Computed values

Within RPBE//r²SCAN+rVV10, the removal of one surface atom as Mo(g) on initially bare Mo(211), after adsorbing 2.1 Br per nm² (0.97 nm² cell) (remark: not checked against measurements; an upper bound; its electronic state is in doubt; r2SCAN+rVV10's magnetism here may be an artefact) is found to have a lowest removal energy found among the sites, with any ligands supplied by the surface of 6.73 eV.
The removal of one surface atom as CCl4(g) on 11.2 Cl/nm² adsorbed on the initially bare 4H-SiC (11-20) surface (1.07 nm² slab cell) was studied in HSE06//r²SCAN+rVV10 (remark: not checked against measurements; a rebuilt layer, which a real surface needn't reach; an upper bound), where its lowest removal energy found among the sites, with any ligands supplied by the surface equals 7.75 eV.
The removal of one surface atom as SrF2(g) on TiO2-terminated tetragonal SrTiO3 (001), originally clean, after adsorbing 7.4 HF per square nanometre (1.21 nm² slab cell) was studied in HSE06//r²SCAN+rVV10 (remark: not checked against measurements; a rebuilt layer, which a real surface needn't reach; an upper bound), where its lowest removal energy found among the sites, with any ligands supplied by the surface equals 4.50 eV.
The removal of one surface atom as InBr(g) on initially bare InP(110), after adsorbing 4.1 Br per nm² (1.47 nm² cell) was studied in HSE06//r²SCAN+rVV10 (remark: not checked against measurements; a rebuilt layer, which a real surface needn't reach; an upper bound), where its lowest removal energy found among the sites, with any ligands supplied by the surface equals 2.95 eV.
Within RPBE//r²SCAN+rVV10, the removal of one surface atom as GeH(g) on OH,H-co-terminated Ge(100)-(2×1), one OH and one H per dimer, with same-side placement of every OH in the row (1.28 nm² slab cell) (remark: not checked against measurements; an upper bound) is found to have a lowest removal energy found among the sites, with any ligands supplied by the surface of 4.40 eV.
Within RPBE//r²SCAN+rVV10, the removal of one surface atom as NF3(g) on bare HfN(100) following fluorine adsorption, 14.7 × 10¹⁴ cm⁻² F added (0.81 nm² slab cell) (remark: not checked against measurements; a rebuilt layer, which a real surface needn't reach; an upper bound; r2SCAN+rVV10's magnetism here may be an artefact) is found to have a lowest removal energy found among the sites, with any ligands supplied by the surface of 12.15 eV.
Within RPBE//r²SCAN+rVV10, the removal of one surface atom as AgO(g) on O-adsorbed Ag(100) (θ = 24.1 O/nm², initially adsorbate-free surface) (1.33 nm² slab cell) (remark: not checked against measurements; a rebuilt layer, which a real surface needn't reach; an upper bound; the slab may be too thin) is found to have a lowest removal energy found among the sites, with any ligands supplied by the surface of 3.57 eV.
The removal of one surface atom as SnBr4(g) on initially bare rutile SnO2(110) surface at HBr coverage of 3.1 nm⁻² (1.29 nm² slab cell) was studied in rev-vdW-DF2//r²SCAN+rVV10 (remark: not checked against measurements; an upper bound; sensitive to the slab's thickness), where its lowest removal energy found among the sites, with any ligands supplied by the surface equals 6.42 eV.
The removal of one surface atom as H2O(g) on amorphous Si2N2O slab with 1.7 NH2, 3.4 OH and 3.4 NH per square nanometre, after adsorbing 3.4 HCl per square nanometre (1.18 nm² slab cell) was studied in rev-vdW-DF2//r²SCAN+rVV10 (remark: not checked against measurements; a rebuilt layer, which a real surface needn't reach; an upper bound; one patch of a glass that a learned potential made; the starting surface has a lower form), where its lowest removal energy found among the sites, with any ligands supplied by the surface equals 1.34 eV.
Within rev-vdW-DF2//r²SCAN+rVV10, the removal of one surface atom as LaF3(g) on F-substituted hexagonal La2O3(0001), initially bare, with 7.5 O per nm² each swapped for 2 F (1.20 nm² slab cell) (remark: not checked against measurements; a rebuilt layer, which a real surface needn't reach; an upper bound) is found to have a lowest removal energy found among the sites, with any ligands supplied by the surface of 7.45 eV.
Within r²SCAN+rVV10, the removal of one surface atom as ZrBr4(g) on initially bare m-ZrO2(-111) after adsorption of 5.3 HBr/nm² (1.33 nm² slab cell) (remark: not checked against measurements; a rebuilt layer, which a real surface needn't reach; an upper bound) is found to have a lowest removal energy found among the sites, with any ligands supplied by the surface of 6.29 eV.
The removal of one surface atom as H2O(g) on fluorinated α-Al2O3(0001), with 15.3 bridging F per nm², after adsorbing 5.8 HF per nm² (1.37 nm² cell) was studied in RPBE//r²SCAN+rVV10 (remark: not checked against measurements; a rebuilt layer, which a real surface needn't reach; an upper bound), where its lowest removal energy found among the sites, with any ligands supplied by the surface equals 1.31 eV.
Within HSE06//r²SCAN+rVV10, the removal of one surface atom as Si(g) on initially adsorbate-free p(2×2) buckled-dimer Si0.5Ge0.5(100), bearing 19.6 adsorbed O atoms per nm² (1.23 nm² slab cell) (remark: not checked against measurements; a rebuilt layer, which a real surface needn't reach; an upper bound; one random arrangement of the alloy) is found to have a lowest removal energy found among the sites, with any ligands supplied by the surface of 7.95 eV.